Calculated properties

crystal	system	functional	remark	result
isolated neutral N–Cu atom pair	lowest electronic state found, head-on collision, vs. center-of-mass energy	scalar-relativistic ωB97M-V	not checked against measurements	classical turning point at 1 eV 1.369 angstrom; classical turning point at 3 eV 1.292 angstrom; classical turning point at 10 eV 1.144 angstrom; classical turning point at 30 eV 0.957 angstrom; classical turning point at 100 eV 0.727 angstrom; classical turning point at 300 eV 0.543 angstrom
isolated neutral O–Tc atom pair	lowest electronic state found, head-on collision, vs. center-of-mass energy	scalar-relativistic ωB97M-V	not checked against measurements	classical turning point at 1000 eV 0.4397 angstrom; classical turning point at 3000 eV 0.2871 angstrom
isolated neutral Cr–Xe atom pair	lowest electronic state found, head-on collision, vs. center-of-mass energy	scalar-relativistic r2SCAN	not checked against measurements	classical turning point at 1000 eV 0.619 angstrom; classical turning point at 3000 eV 0.440 angstrom
isolated neutral Te–Hg atom pair	lowest electronic state found, head-on collision, vs. center-of-mass energy	scalar-relativistic PBE0	not checked against measurements	classical turning point at 1 eV 2.189 angstrom; classical turning point at 3 eV 2.032 angstrom; classical turning point at 10 eV 1.804 angstrom; classical turning point at 30 eV 1.562 angstrom; classical turning point at 100 eV 1.284 angstrom; classical turning point at 300 eV 1.037 angstrom
an isolated pair of neutral Sr atoms	lowest electronic state found, head-on collision, by centre-of-mass energy	scalar-relativistic r2SCAN	not checked against measurements	classical turning point at 1 eV 2.957 angstrom; classical turning point at 3 eV 2.363 angstrom; classical turning point at 10 eV 1.910 angstrom; classical turning point at 30 eV 1.554 angstrom; classical turning point at 100 eV 1.199 angstrom; classical turning point at 300 eV 0.905 angstrom
isolated neutral V–Tc atom pair	lowest electronic state found, head-on collision, vs. center-of-mass energy	scalar-relativistic PBE0	not checked against measurements	classical turning point at 1000 eV 0.588 angstrom; classical turning point at 3000 eV 0.406 angstrom
an isolated pair of neutral He and Nb atoms	lowest electronic state found, head-on collision, by centre-of-mass energy	scalar-relativistic PBE0	not checked against measurements	classical turning point at 1 eV 1.596 angstrom; classical turning point at 3 eV 1.396 angstrom; classical turning point at 10 eV 1.152 angstrom; classical turning point at 30 eV 0.905 angstrom; classical turning point at 100 eV 0.640 angstrom; classical turning point at 300 eV 0.4422 angstrom
an isolated pair of neutral Cr and In atoms	lowest electronic state found, head-on collision, by centre-of-mass energy	scalar-relativistic MP2	not checked against measurements	classical turning point at 3000 eV 0.4272 angstrom
isolated neutral Al–Sb atom pair	lowest electronic state found, head-on collision, vs. center-of-mass energy	scalar-relativistic Hartree-Fock	not checked against measurements; the basis may hold a barely bound electron too tightly	classical turning point at 3000 eV 0.3652 angstrom
isolated neutral B–Pb atom pair	lowest electronic state found, head-on collision, vs. center-of-mass energy	scalar-relativistic PBE0	not checked against measurements	classical turning point at 300 eV 0.653 angstrom; classical turning point at 1000 eV 0.4384 angstrom; classical turning point at 3000 eV 0.2859 angstrom
isolated neutral Ti–Mn atom pair	lowest electronic state found, head-on collision, vs. center-of-mass energy	scalar-relativistic LDA	not checked against measurements	classical turning point at 1000 eV 0.503 angstrom; classical turning point at 3000 eV 0.337 angstrom
isolated neutral Li–Pb atom pair	lowest electronic state found, head-on collision, vs. center-of-mass energy	scalar-relativistic CCSD(T)	not checked against measurements	classical turning point at 300 eV 0.567 angstrom; classical turning point at 1000 eV 0.3669 angstrom; classical turning point at 3000 eV 0.2283 angstrom
isolated neutral As–Hg atom pair	lowest electronic state found, head-on collision, vs. center-of-mass energy	scalar-relativistic ωB97M-V	not checked against measurements	classical turning point at 1000 eV 0.690 angstrom; classical turning point at 3000 eV 0.508 angstrom
isolated neutral Ge–Tl atom pair	lowest electronic state found, head-on collision, vs. center-of-mass energy	scalar-relativistic Hartree-Fock	not checked against measurements	classical turning point at 300 eV 0.935 angstrom; classical turning point at 1000 eV 0.688 angstrom; classical turning point at 3000 eV 0.506 angstrom
an isolated pair of neutral B and Cl atoms	lowest electronic state found, head-on collision, by centre-of-mass energy	scalar-relativistic LDA	not checked against measurements	classical turning point at 1 eV 1.215 angstrom; classical turning point at 3 eV 1.176 angstrom; classical turning point at 10 eV 1.080 angstrom; classical turning point at 30 eV 0.931 angstrom; classical turning point at 100 eV 0.699 angstrom; classical turning point at 300 eV 0.4675 angstrom
isolated neutral Ca–Xe atom pair	lowest electronic state found, head-on collision, vs. center-of-mass energy	scalar-relativistic LDA	not checked against measurements	classical turning point at 1 eV 2.562 angstrom; classical turning point at 3 eV 2.232 angstrom; classical turning point at 10 eV 1.875 angstrom; classical turning point at 30 eV 1.543 angstrom; classical turning point at 100 eV 1.179 angstrom; classical turning point at 300 eV 0.877 angstrom
isolated neutral H–C atom pair	lowest electronic state found, head-on collision, vs. center-of-mass energy	scalar-relativistic Hartree-Fock	not checked against measurements	classical turning point at 1000 eV 0.0628 angstrom
isolated neutral Kr–In atom pair	lowest electronic state found, head-on collision, vs. center-of-mass energy	scalar-relativistic LDA	not checked against measurements	classical turning point at 1000 eV 0.674 angstrom; classical turning point at 3000 eV 0.4753 angstrom
isolated neutral Te–Tl atom pair	lowest electronic state found, head-on collision, vs. center-of-mass energy	scalar-relativistic ωB97M-V	not checked against measurements; lacks spin-orbit coupling, which matters here	classical turning point at 1 eV 2.093 angstrom; classical turning point at 3 eV 1.996 angstrom; classical turning point at 10 eV 1.808 angstrom; classical turning point at 30 eV 1.574 angstrom; classical turning point at 100 eV 1.293 angstrom
an isolated pair of neutral Al and Au atoms	lowest electronic state found, head-on collision, by centre-of-mass energy	scalar-relativistic PBE0	not checked against measurements	classical turning point at 1000 eV 0.568 angstrom; classical turning point at 3000 eV 0.3951 angstrom
isolated neutral Cr–Sn atom pair	lowest electronic state found, head-on collision, vs. center-of-mass energy	scalar-relativistic PBE0	not checked against measurements	classical turning point at 1000 eV 0.610 angstrom; classical turning point at 3000 eV 0.4299 angstrom
an isolated pair of neutral He and Lu atoms	lowest electronic state found, head-on collision, by centre-of-mass energy	scalar-relativistic MP2	not checked against measurements; less sure, as one determinant describes the pair poorly	classical turning point at 1 eV 1.990 angstrom
an isolated pair of neutral Se and Hg atoms	lowest electronic state found, head-on collision, by centre-of-mass energy	scalar-relativistic r2SCAN	not checked against measurements	classical turning point at 1000 eV 0.697 angstrom; classical turning point at 3000 eV 0.511 angstrom
isolated neutral Si–Ru atom pair	lowest electronic state found, head-on collision, vs. center-of-mass energy	scalar-relativistic r2SCAN	not checked against measurements	classical turning point at 1000 eV 0.525 angstrom; classical turning point at 3000 eV 0.3549 angstrom